Calculated properties

[LAK on r²SCAN geometries] a-InGaZnO (In:Ga:Zn = 2:1:2), Ga atom (bonded to 5 O; to 4 O without the defect; 3.50 Å from the defect) at an O vacancy (charge 0; the missing O was bonded to 1 In, 1 Ga and 1 Zn; nearest metals Ga at 1.6 Å, In at 1.6 Å, Zn at 2.0 Å, In at 3.3 Å and Zn at 3.4 Å) (remark: such values missed their lab check; a learned potential made the glass): quadrupole coupling C_Q of ⁷¹Ga = -10.2 MHz
[LDA] rutile TiO2 with 2 Al_Ti and 1 V_O per 8-f.u. cell, lowest arrangement found, (110) film clamped to the lattice of SnO2, space group P1, the ideal rutile cell's axes a ≤ b (remark: not checked against measurements; the film keeps a shear from its dopants' order): lattice constant a = 4.444 Å, lattice constant b = 4.552 Å, lattice constant c = 3.192 Å